Calculations on BeS (F-43m) (on the lattice of BeSe) with r²SCAN yield a mean distance to the nearest neighbour of 2.235 Å and a mean distance from the S site to its 4 nearest neighbours of 2.235 Å.

Calculations on ordered Ti₀.₅Hf₀.₅Ga₃ (P4/mmm, No. 123) (keeping the ScHfGa₆ lattice) with r²SCAN yield a mean distance to the nearest neighbour of 2.841 Å and a mean distance from the Ti site to its 12 nearest neighbours of 2.845 Å.

With PBEsol, we obtain for HfRuCoZn (F4̄3m, No. 216) (keeping the HfRuCoAl lattice) a mean distance to the nearest neighbour of 2.636 Å and a mean distance from the Zn site to its 8 nearest neighbours of 2.636 Å.

Calculations on ZrAuCd2 (P4/mmm) (on the lattice of ZrAuIn2) with r²SCAN yield a mean distance to the nearest neighbour of 3.057 Å and a mean distance from the Cd site to its 12 nearest neighbours of 3.076 Å.

Calculations on Mg₄ZnS₂Se₃ (Imm2, No. 44) (ε_biax = +1.5% in the (001) plane, all other strains zero) with r²SCAN yield a mean distance to the nearest neighbour of 2.475 Å, a shortest distance from Se to its first shell of neighbours of 2.504 Å and a longest distance from Se to its first shell of neighbours of 2.599 Å.

Calculations on CoPt2 (Immm) (on the lattice of RhPt2) with r²SCAN yield a mean distance to the nearest neighbour of 2.693 Å and a mean distance from the Co site to its 12 nearest neighbours of 2.747 Å.

Calculations on γ-MoC (P-6m2) (+2% biaxial strain in the (0001) plane, other dimensions held) with r²SCAN yield a mean distance to the nearest neighbour of 2.219 Å, a shortest distance from C to its first shell of neighbours of 2.219 Å and a longest distance from C to its first shell of neighbours of 2.219 Å.

With r²SCAN, we obtain for PbGe₃Si (Imm2, No. 44) (uniaxially strained by +3% along [010], zero transverse strain) a mean distance to the nearest neighbour of 2.531 Å, a shortest distance from Ge to its first shell of neighbours of 2.492 Å and a longest distance from Ge to its first shell of neighbours of 2.703 Å.